Simulation summary

With transition-state theory on rev-vdW-DF2//r2SCAN+rVV10, we obtain for the reaction Mo(MeCp)(CO)2(NO) → O* + C8H7MoNO2* (Mo(MeCp)(CO)2(NO) = dicarbonyl(methylcyclopentadienyl)(nitrosyl)molybdenum) at a full inhibitor layer of bis(dimethylamino)dimethylsilane (bound by SiMe2(NMe2)2 → SiC6H17N2* + ½ H2; 2.0 per nm²) on Mo(110) (clean surface) (1.54 nm² cell, gas at 10 Pa) (remark: not checked against measurements; a spectator ligand has slipped on or left its metal; from a constrained structure, not a true saddle; the inhibitors move aside, over an unknown barrier; the top may be a constrained point on the way into the layer; with estimated vibrations) a log10 of the rate constant of the reverse reaction in s⁻¹ at 250 °C of -9.4.
Calculations on the reaction MoO2Cl2 → MoO2Cl2* (between the inhibitors) at a full inhibitor layer of butanethiol (bound by BuSH → C4H9S* + ½ H2; 5.7 per nm²), less one molecule per cell, on bare Ru(0001) (1.57 nm² cell, gas at 10 Pa) with transition-state theory on rev-vdW-DF2//r2SCAN+rVV10 (remark: not checked against measurements; from a constrained structure, not a true saddle; the top may be a constrained point on the way into the layer; with estimated vibrations) yield a log10 of the rate constant of the reverse reaction in s⁻¹ at 400 °C of -3.9 and a log10 of the reaction probability at 400 °C of -3.3.
With transition-state theory on rev-vdW-DF2//r2SCAN+rVV10, we obtain for the reaction MoCl5 → MoCl4* + Cl* at a full inhibitor layer of ethanol (bound by EtOH → C2H5O* + ½ H2; 6.7 per nm²) on bare TiN(100) surface (1.78 nm² cell, gas at 10 Pa) (remark: not checked against measurements; a product has no bond to the surface, and might desorb; an unconfirmed saddle; each molecule is taken to wait as the bound ion; with estimated vibrations) a log10 of the rate constant of the reverse reaction in s⁻¹ at 400 °C of 4.8.
With transition-state theory on optB88-vdW//r2SCAN+rVV10, we obtain for the reaction MoCl5 → MoCl4* + Cl* at a full inhibitor layer of isopropanol (bound by iPrOH → C3H7O* + ½ H2; 4.0 per nm²), less one molecule per cell, on W(110) (clean surface) (1.48 nm² cell, gas at 10 Pa) (remark: not checked against measurements; from a constrained structure, not a true saddle; its electronic state is in doubt; other bonds change too; the inhibitors move aside, over an unknown barrier; with estimated vibrations) a log10 of the rate constant of the reverse reaction in s⁻¹ at 400 °C of 11.4.
With transition-state theory on HSE06-D3(BJ)//r2SCAN+rVV10, we obtain for the reaction Ru(EtCp)* + H2 → RuH(EtCp)* + H* (with that H on an atom that held the fragment) on amorphous Al2O3 with 7.2 OH per nm², carrying the product of O-H* + Ru(EtCp)2 → O-Ru(EtCp)* + EtCpH (1.11 nm² cell, gas at 10 Pa) (remark: not checked against measurements; one patch of a glass that a learned potential made; the slab has a lower form) a log10 of the rate constant of the reverse reaction in s⁻¹ at 250 °C of 7.5.
With transition-state theory on optB88-vdW//r2SCAN+rVV10, we obtain for the reaction O-H* + Hf(OtBu)4 → O-Hf(OtBu)3* + tBuOH (Hf(OtBu)4 = tetrakis(tert-butoxo)hafnium) at a full inhibitor layer of bis(dimethylamino)dimethylsilane (bound by SiMe2(NMe2)2 + H* → SiC4H12N* + C2H7N; 1.7 per nm²), less one molecule per cell, on a-HfO2 (6.7 OH/nm²) (1.19 nm² cell, gas at 10 Pa) (remark: not checked against measurements; one patch of a glass that a learned potential made; with estimated vibrations) a log10 of the rate constant of the reverse reaction in s⁻¹ at 250 °C of 10.6 and a log10 of the reaction probability at 250 °C of 0.0.
With transition-state theory on optB88-vdW//r2SCAN+rVV10, we obtain for the reaction RuO4 → RuO4* (with its Ru=O added across a bond of the surface's Si, which opens) on a-SiO2 (F coverage: 4.1 nm⁻²) (1.45 nm² cell, gas at 10 Pa) (remark: r2SCAN+rVV10 missed its lab check on sticking probabilities; a higher saddle may lie on the way; an unconfirmed saddle; one patch of a glass that a learned potential made; the product is barely a minimum; the slab has a lower form; with estimated vibrations) a log10 of the rate constant of the reverse reaction in s⁻¹ at 250 °C of 12.6.